1. SiH3SiH2SiH2 adsorbed on Si-terminated Mo3Si(110) precovered with 5.9 I per nm², 1.35 nm² cell: r2SCAN+rVV10//rev-vdW-DF2 (remark: the same calculation in rev-vdW-DF2 missed its lab check on clean surfaces) formation energy (against SiH4(g) and H2(g)) 0.35 eV
2. gaseous F2, name: fluorine: binary-encounter-Bethe (BEB) theory on G0W0 levels//ωB97X-D3(BJ) (remark: not checked against measurements) electron-impact ionization rate coefficient (Maxwellian electrons, kT = 2 eV) 3.4e-18 m³/s, electron-impact ionization rate coefficient (Maxwellian electrons, kT = 3 eV) 7.1e-17 m³/s, electron-impact ionization rate coefficient (Maxwellian electrons, kT = 5 eV) 9.7e-16 m³/s, electron-impact ionization rate coefficient (Maxwellian electrons, kT = 10 eV) 9e-15 m³/s
3. gaseous HfCl3(OtBu), name: (tert-butoxo)trichlorohafnium: G0W0@ωB97X-D3(BJ)//ωB97X-D3(BJ) (remark: not checked against measurements) binding energy of occupied level 13 (counted from the highest, with levels of like energy grouped) 19.2 eV, binding energy of occupied level 14 (counted from the highest, with levels of like energy grouped) 23.0 eV, binding energy of occupied level 15 (counted from the highest, with levels of like energy grouped) 24.4 eV, binding energy of occupied level 16 (counted from the highest, with levels of like energy grouped) 24.8 eV, binding energy of occupied level 17 (counted from the highest, with levels of like energy grouped) 25.2 eV, binding energy of occupied level 18 (counted from the highest, with levels of like energy grouped) 30.8 eV
4. monoclinic ZrO2 (P21/c), S on O's site, charge -1, spin 1/2, on the O site with 3 Zr at a mean 2.09 Å, about C1 symmetry, nucleus: O with 4 Zr at 2.15 to 2.28 Å, 3.82 Å from the atom with the most spin: PBEsol on HSE06 geometries isotropic ¹⁷O hyperfine coupling a 0.14 MHz, axial ¹⁷O hyperfine coupling b (A∥ = a + 2b) -2.24 MHz, quadrupole coupling eQVzz/h of ¹⁷O -0.43 MHz, net spin on the atom (in its Voronoi cell) 0.021 electrons
5. initially bare Pd(111), after adsorbing 11.4 O per nm², removal of one surface atom as Pd(g), 0.79 nm² cell: RPBE//r2SCAN+rVV10 (remark: not checked against measurements; a rebuilt layer, which a real surface needn't reach; an upper bound; its electronic state is in doubt; r2SCAN+rVV10's magnetism here may be an artefact) removal energy (at the easiest site found, with any ligands taken from the surface) 3.19 eV
6. amorphous In-Ga-Zn-O (In:Ga:Zn = 1:3:6), O atom (bonded to 1 In, 1 Ga and 1 Zn; 2.86 Å from the defect) at an O vacancy holding one H (charge -1; as H on metal; the missing O was bonded to 2 Ga and 1 Zn; nearest metals Ga at 1.7 Å, Zn at 1.9 Å, Ga at 2.5 Å, Zn at 3.2 Å and Ga at 3.3 Å): r²SCAN (remark: such values missed their lab check; a learned potential made the glass; it may ionize in a larger cell; metals trap two of the electrons, and in HSE06 such forms are almost never as stable as charge +1) quadrupole coupling C_Q of ¹⁷O 3.76 MHz, field-gradient asymmetry η 0.48
7. bare WC(0001), ending in W, ordered monolayer of the amine C10H6F17N (R-NH2 → RNH2*, R = 1H,1H,2H,2H-perfluorodecyl), coverage 2.73 molecules nm⁻², 1 per surface cell: BEEF-vdW on rev-vdW-DF2 geometries (remark: not checked against measurements) reaction energy per molecule (from the uncoated surface and the gas, negative if favourable) -1.68 eV, work function of the uncoated surface 5.09 eV
8. beta-Ga$_2$O$_3$, complex formed by a substitutional calcium impurity at the gallium site and a substitutional beryllium impurity at the gallium site (CaGa–BeGa), charge -1, spin 1/2, on the Ga site with 4 O at a mean 1.84 Å and the Ga site with 6 O at a mean 2.00 Å, about C1 symmetry, nucleus: Ca with 6 O at 2.15 to 2.35 Å, part of the defect, 2.33 Å from the atom with the most spin: DD-PBE0 on HSE06 geometries (remark: the isotropic part lacks core polarization) isotropic ⁴³Ca hyperfine coupling a 2.25 MHz, axial ⁴³Ca hyperfine coupling b (A∥ = a + 2b) -0.33 MHz
9. amorphous In-Ga-Zn-O (In:Ga:Zn = 5:1:6), O atom (bonded to 1 In, 1 Ga and 1 Zn; 3.70 Å from the defect) at interstitial H (charge -1; as a hydroxyl; nearest metals Zn at 2.3 Å, Zn at 2.4 Å, Zn at 2.5 Å, In at 2.9 Å and Zn at 2.9 Å): r²SCAN (remark: such values missed their lab check; a learned potential made the glass; it may ionize in a larger cell; metals trap two of the electrons, and in HSE06 such forms are almost never as stable as charge +1; includes a lasting rearrangement of the glass) quadrupole coupling C_Q of ¹⁷O 5.16 MHz, field-gradient asymmetry η 0.27
10. HfC (Fm-3m), B trapped at a vacancy of Hf, B next to 4 C, host C displaced off the lattice sites: r²SCAN Bader charge of B 1.52 e, Bader volume of B 3.9 Å³
11. alpha-Al$_2$O$_3$ (R$\bar{3}$c), complex formed by a substitutional magnesium impurity at the aluminum site and a substitutional carbon impurity at the oxygen site (MgAl–CO), charge +1, atom: C with 2 O at 1.55 to 1.59 Å, 2 Al at 2.02 to 2.06 Å and 1 Mg at 2.13 Å, part of the defect: r2SCAN ΔSCF (remark: such values missed their lab check) initial-state part of the C 1s shift (relative to C on Al's site at charge +1) -5.42 eV
12. amorphous In-Ga-Zn oxide (In:Ga:Zn = 5:1:3), In atom (bonded to 5 O; 3.84 Å from the defect) at an O vacancy holding one H (charge -1; as H on metal; the missing O was bonded to 4 In; nearest metals In at 1.7 Å, In at 1.8 Å, In at 2.2 Å, In at 2.4 Å and Zn at 3.2 Å): HSE06 on r2SCAN geometries (remark: such values missed their lab check, which had only other elements; a learned potential made the glass; it may ionize in a larger cell; metals trap two of the electrons, and in HSE06 such forms are almost never as stable as charge +1) quadrupole coupling C_Q of ¹¹⁵In -231 MHz